O12 Sn3 Sr1 Ti4 in Amm2 was studied in LDA (remark: doubtful: it includes the strain energy of another functional's geometry), where its E_form equals -2.88 eV per atom. Au1 Ba2 O6 Sc1 in Fm-3m was studied in MS-PBEl (remark: doubtful: it includes the strain energy of another functional's geometry), where its E_form equals -2.08 eV per atom. Within vdW-DF-cx, Ca1 Cu1 Fe1 Ge2 in I-4m2 (remark: not the ground state; doubtful: it includes the strain energy of another functional's geometry) is found to have an E_form of -0.36 eV per atom. Hg1 Sb1 Te2 in Amm2 was studied in r2SCAN+rVV10 (remark: doubtful: it includes the strain energy of another functional's geometry), where its E_form equals -0.03 eV per atom. Within r2SCAN+D3(BJ), BiSb3S3 in R-3m is found to have an E_form of -0.27 eV per atom. Within GGA-PBEsol, Cu1 Ge1 P3 Si1 in Cm (ordered, space group Cm, 57% unlike pairs) is found to have an E_form of -0.12 eV per atom. Within WC, Mn1 Pt2 Sb1 in Fm-3m (remark: doubtful: it includes the strain energy of another functional's geometry) is found to have an E_form of -0.18 eV per atom. GaBiSe4 in Cmmm was studied in TPSS, where its E_form equals -0.05 eV per atom. Within GGA-PBEsol, Cu2C3S3 in P-1 is found to have an E_form of 0.03 eV per atom. Within r²SCAN, Ge1 Hg1 Mn2 O6 in R3 is found to have an E_form of -1.63 eV per atom. Al7 Pt5 Ti2 in Cmmm was studied in BEEF-vdW, where its E_form equals -0.81 eV per atom. Within HSE, Ni1 P2 Si1 in P-4m2 (remark: doubtful: it includes the strain energy of another functional's geometry) is found to have an E_form of -0.27 eV per atom. Cd2NF in I41/amd was studied in r²SCAN, where its E_form equals -0.68 eV per atom. Ge2 Pd3 Si1 Ti3 in Imm2 was studied in SevenNet-l3i5 (machine-learned potential), where its E_form equals -0.62 eV per atom. Within r²SCAN, Ga1 Mo1 Ti4 in P4/mcc is found to have an E_form of -0.07 eV per atom. F5 K1 in I4_1/amd was studied in HSE (remark: doubtful: it includes the strain energy of another functional's geometry), where its E_form equals -0.71 eV per atom. Mo1 Nb1 Ta4 in Amm2 was studied in MACE-MPA-0 (machine-learned potential), where its E_form equals -0.07 eV per atom. Co2 La3 N6 in I4/mmm was studied in PET-OMat-S (machine-learned potential), where its E_form equals -0.67 eV per atom. L12 CoNi3 in Pm-3m was studied in GGA-PBEsol, where its E_form equals 0.01 eV per atom. Zn4Be3S6Se in R3m was studied in MS1 (remark: doubtful: it includes the strain energy of another functional's geometry), where its E_form equals -0.89 eV per atom. Within MS-PBEl, Ca4 Mg1 O6 Sr1 in C2/m (remark: doubtful: it includes the strain energy of another functional's geometry) is found to have an E_form of -2.74 eV per atom. Within GAM, Co4 Ge6 Mn1 in I-42m is found to have an E_form of -0.07 eV per atom. IrPdSi2 in Pmc21 was studied in MACE-MPA-0 (machine-learned potential), where its E_form equals -0.62 eV per atom. Within RPA@r2SCAN, TiIr2 in Cmmm is found to have an E_form of -0.79 eV per atom.